Q: What does r2SCAN give for a Ca-for-Al substitution (Ca_Al) in ordered Ga0.25Al0.75P (space group P-43m, cubic) (ordered alloy)?
A: The Bader charge of the Ca atom in charge state -1 is 1.41 e.